DFT results

Measurements on CdS (zincblende, F-43m) at ambient pressure find a band gap of 2.4 eV (300 K, direct). We ran r2SCAN+D3(BJ) on zinc-blende cadmium monosulfide (pressurized to 6 GPa) and found that its calculated VBM–CBM gap is 1.71 eV. We ran rVV10 on SnGe7Se8 (Cm) (biaxial ε∥ = +2.4%, (001) plane) and found that its atomic volume is 26.4 Å^3/atom.